DFT results

InGaS2 (space group Pmn21, no. 31) by hybrid DFT (HSE06) -> theoretical VBM–CBM gap 2.45 eV
Ra3Ir4Ge4 (space group I-43m, no. 217) by DFT (r2SCAN) -> theoretical VBM–CBM gap 0.00 eV
HgCd (space group P4/mmm, no. 123) by r2SCAN+rVV10 -> density ρ 11.62 g/cc, energy relative to competing phases 8 meV/atom, cohesive energy (E_coh) 1.04 eV per atom, total density of states (TDOS) at E_F 0.30 per eV per atom
CsInO2 (space group I-42d, no. 122) by DFT (r2SCAN) -> mean atomic volume 21.0 Å³ per atom
Cu3CdSeI3 (space group P-3m1) by r2SCAN+D4, averaged at 300 K -> ⟨m_h*⟩ 3.61 m0
Li5Pd4Zn2Ga7 (space group P-3m1) by a learned potential, Reuss's bound at 300 K, on a structure that the potential relaxed and DFT didn't -> Reuss bulk modulus at room temperature from a machine-learning interatomic potential 75.9 GPa
InSiHS (space group P21/m, no. 11) by r2SCAN+rVV10 -> average in-plane hole effective mass 1.22 m0
Cs3In5Ga4 (space group I-4m2, no. 119) by DFT (r2SCAN) -> theoretical Kane energy E_P of the lowest direct interband transition 1.90 eV, theoretical absorption onset relative to the band gap 0.20 eV
B2AsP (space group R3m, no. 160) by r2SCAN with independent particles and HSE06's gap, where absorption reaches 1 per μm (remark: by direct transitions alone, 2.17 eV above the indirect gap) -> threshold energy hν for an absorption coefficient of 1 per micron 3.93 eV
CdZn(SCN)4 (space group C2, no. 5) by DFT (r2SCAN) -> formation energy 0.06 eV per atom
GdCo2B6 (space group Immm, no. 71) by DFT (r2SCAN) -> shear modulus G 154 GPa, elastic modulus 381 GPa
Y3Be2Si4 (space group P-62m) by DFT (r2SCAN) -> width of the photon-energy range with indefinite permittivity 0.00 eV, C* (CIE L*C*h) 11, CIE 1976 lightness (L*) 80, a* value -7, colour coordinate b* 9, minimum plasma energy over polarizations 3.34 eV